silicon nitride wet-etch step in which aqueous HF with H3PO4 breaks the Si-N bond of the model cluster Si(NH2)2(OH)-N(SiH3)2, microsolvated by 3 additional H2O, c(preassociated etchant) = 1 mol/L, associative path
functional: PBE0-D3(BJ)/SMD//B3LYP-D4
remark: this method missed its lab check
G(reactant complex) − G(separated reactants) at 25 °C: -12.5 kJ mol⁻¹
free-energy difference at 25 °C (first intermediate, an adduct, minus separated reactants): -27.4 kJ mol⁻¹
Gibbs free energy change from the isolated reactants to the second transition state (involving 2 H transfers) at 25 °C: -12.9 kJ mol⁻¹
free energy of intermediate 2 (an adduct) with respect to the isolated reactants at 25 °C: -64.3 kJ mol⁻¹
TS3 free energy relative to infinitely separated reactants (Si–F bond-forming step with 2 H transfers, T = 25 °C): -18.4 kJ mol⁻¹
ΔG(separated reactants → adduct IM3) at 25 °C: -92.8 kJ mol⁻¹

wurtzite GaN [P63mc], Al on Ga's site next to a vacancy of Ga, net spin 2 μB at charge +1 and 3 μB at charge 0, in a metastable form at charge +1
functional: DD-r2SCAN
remark: may be a broken-symmetry spin state; the spin is unsure
(0/+1) charge transition level above the VBM: 1.01 eV
(0/+1) charge transition level below the CBM: 2.68 eV